DFT results

| Crystal | Space group | System | Theory | Result |
|---|---|---|---|---|
| (100) PdIrGe surface | P4/nmm, no. 129 | t_film = 9.6 Å | MACE-MPA-0 (machine-learned potential) | surface energy 1.5 J m-2 |
| (010) Cu2Pd2Ba3 surface | C2/m, no. 12 | t_film = 4.4 Å | r²SCAN | workfunction 2.0 eV |
| AuIn2 | Fm-3m | Ag substituting for In, 12.5% Ag | WC | density of states within about 0.4 eV of the Fermi energy 0.373 states/eV per atom |
| Ga2Al2NPAs2 | C2, no. 5 | - | mBEEF | enthalpy of mixing ΔH_mix from the I-42m end members Ga4NPAs2 and Al4NPAs2 -1.791 meV per atom |